DFT results

| Compound | Case | Method | Remark | Result |
|---|---|---|---|---|
| amorphous Ta2O5 bearing 4.7 OH per nm², with adsorbed HBr | molecular adsorption, coverage 0.79 nm⁻² | r²SCAN+rVV10 | one small patch, and a learned potential made the glass; the surface is metastable, as it has a lower form; at best metastable, as a reacted form is lower in r2SCAN+rVV10 | shortest Br-H···O hydrogen bond length, from adsorbate H to acceptor O 1.73 Å; largest change in d(Br–H) from the free to the adsorbed molecule 0.057 Å |
| Hf(NEtMe)4 adsorbed on Si0.5Ge0.5(100), with OH on each dimer's Si and H on its Ge, on alternate sides of the row | coverage 0.41 per nm², intact | r²SCAN+rVV10 | one random arrangement of the alloy; at best metastable, as a reacted form is lower in r2SCAN+rVV10 | shortest H-bond distance r(H···N), surface O-H donor 1.82 Å; largest change in d(Hf–N) from the free to the adsorbed molecule 0.048 Å; largest change in d(C–N) from the free to the adsorbed molecule 0.022 Å |